Compound & System & Theory & Remark & Result \\
\hline
amorphous SiCN:H with a hydrogen content of 21 at.% (simulation cell Si46N32C26H28) & one NH3 molecule, saddle-point configuration at the bottleneck of a single glass model, ring made of 7 Si, 5 C and 2 N, centered 1.05 Å from the nearest atom of the undeformed glass, closest gas–glass pair H–H at 1.61 Å & r2SCAN+rVV10 & the glass is a bond-switching model; for the intact gas, which may also react with the glass; one of the path's saddles is unconfirmed, so the barrier may be too low; a lower path may be missing & harmonic vibrational frequency of the guest's highest mode with the glass atoms frozen 3670 cm^-1; 2nd highest harmonic normal-mode frequency of the gas species with the glass network fixed 3510 cm^-1; 3rd highest harmonic frequency from the guest-only partial Hessian 3400 cm^-1; rigid-host harmonic frequency ω of guest mode 4 (in descending order of frequency) 1720 cm^-1; rigid-host harmonic frequency ω of guest mode 5 (in descending order of frequency) 1620 cm^-1; rigid-host harmonic frequency ω of guest mode 6 (in descending order of frequency) 1220 cm^-1 \\
(0001)-oriented β-Si3N4 with surface concentrations of 6.0 × 10¹⁴ NH2/cm² and 6.0 × 10¹⁴ NH/cm² & surface N atom (bonded to H and Si, and to Si of the adsorbate; accepting an H bond from N, donating an H bond to N; 0.1 Å above the adsorbate-free surface's top heavy atom) beside the adsorbed product of the step N-H* + SiMe2(NMe2)2 → N-SiMe(NMe2)2* + CH4, adsorbate coverage of 0.67 per nm² & PBEsol ΔSCF on r2SCAN+rVV10 geometries & its lab check passed, but had no case like this; the product may have lower forms & binding energy E_b of the nitrogen 1s level with respect to the vacuum level of the surface without adsorbates (calibrated to one measured line) 401.32 eV; binding energy offset of the nitrogen 1s photoemission peak from the substrate's own peak 0.76 eV \\
oxygen vacancy with incorporated sulfur near the interface of amorphous SiO2 on amorphous InGaZnO4, model 2 & z = 1.3 Å into amorphous InGaZnO4, with z = 0 at interface 2 & HISS & one site in one model; a metastable level in HSE06; the glass itself may hold the carrier; includes a wider rearrangement of the stack; its depth differs with its charge; the same calculation in HSE06 missed its lab check & defect level (+2/+1) above E_V of a-InGaZnO4 3.55 eV \\
V_O with added H near the a-HfO2/a-InGaZn4O7 interface & z = 0.9 Å into amorphous InGaZn4O7, with z = 0 at interface 2 & HSE06 & one site in one model; a nearby site is lower; a lower state of another sort isn't counted; a lower structure may be missing; the passivant doesn't stay bonded at the defect; its depth differs with its charge; not checked against measurements & E_b(H) referenced to H interstitial 5.8 Å inside a-InGaZn4O7, bound > 0, E_F = E_V of a-InGaZn4O7 0.53 eV \\
*CHC(O)CHC(C)O + *O → *CC(O)CHC(C)O + *OH on Mo(111) & - & r2SCAN+rVV10//rev-vdW-DF2 & the same calculation in rev-vdW-DF2 missed its lab check & ΔE‡ from the separately adsorbed reactants 1.23 eV \\
gas-phase reaction SiCl(NMe2)3 → SiCl(NMe2)2 + NMe2 & - & ωB97M(2)//PBE0-D3(BJ) & not checked against measurements & bond strength as the dissociation enthalpy at T = 298 K 417.9 kJ/mol \\
a free-standing (100) film of 6 cation layers cut from polar orthorhombic (Pca21) Hf0.5Zr0.5O2 & polar axis c, Hf and Zr in alternate planes, with 1 × (O replaced by 2 Cl) on each face per 26 Å² cell & r2SCAN+rVV10 & not checked against measurements & average cation Bader charge in cation layer 1 (counted from the positive polar surface) 2.56 e; average cation Bader charge in cation layer 2 (counted from the positive polar surface) 2.67 e; average cation Bader charge in cation layer 3 (counted from the positive polar surface) 2.67 e; average cation Bader charge in cation layer 4 (counted from the positive polar surface) 2.67 e; average cation Bader charge in cation layer 5 (counted from the positive polar surface) 2.67 e; average cation Bader charge in cation layer 6 (counted from the positive polar surface) 2.55 e \\
aqueous [RuOF4(OH)]⁻ & octahedral, singlet & B3LYP-D4/C-PCM with no outer waters & - & highest harmonic vibrational frequency 3671 cm^-1 \\
a-InGaZnO (In:Ga:Zn = 2:1:1) & In atom (bonded to 5 O; 2.50 Å from the defect) at interstitial H (charge -1; as H on metal; nearest metals Zn at 1.7 Å, Zn at 1.7 Å, In at 2.5 Å, Ga at 3.0 Å and Zn at 3.2 Å) & LAK on r2SCAN geometries & such values missed their lab check, which had only other elements; a learned potential made the glass; usually not the lowest form at this charge & ¹¹⁵In nuclear quadrupole coupling constant (C_Q) 158 MHz \\
P on Si's site with added H near the interface of HfO2/SiO2 on Si0.75Ge0.25(001) strained to Si & d = 3.1 Å into Si0.75Ge0.25, measured from interface 1 (SiO2 on the upper (001) face of Si0.75Ge0.25) & r2SCAN & one site in one model; its depth differs with its charge; not checked against measurements & E_bind of H (isolated-atom reference, positive = stable against loss of the atom), same charge +1 with and without the atom 0.91 eV \\
gas-phase reaction AlCl2(NiPr2) → AlCl2(NHiPr) + propene & - & CCSD(T)//PBE0-D3(BJ) & not checked against measurements & reaction enthalpy at 298 K 59.1 kJ/mol \\
CH3-functionalized silicon (111) with a single Si-CH3 bond at each outermost atom & etch step (*Si)3Si(CH3) + HF(g) → (*Si)3SiF + CH4(g) (HF replacing CH3), 1.15 nm² surface cell & RPBE//r2SCAN+rVV10 & not checked against measurements & binding energy of the reactant to the surface (negative if bound) -0.02 eV; E(separated products) − E(separated reactants) -1.65 eV; ΔE_rxn from isolated reactants to adsorbed products (before desorption) -1.58 eV; desorption energy of the gas-phase product -0.07 eV \\